Computed values

PBE run on LaSc2S4Br (P4/mmm) finished: single-crystal elastic constant C13 = 33.36 GPa, single-crystal elastic constant C33 = 73.68 GPa, single-crystal elastic constant C44 = 6.78 GPa, Hill-averaged Poisson ratio = 0.371, polycrystalline longitudinal sound velocity = 4.952 km/s, polycrystalline shear wave velocity = 2.240 km/s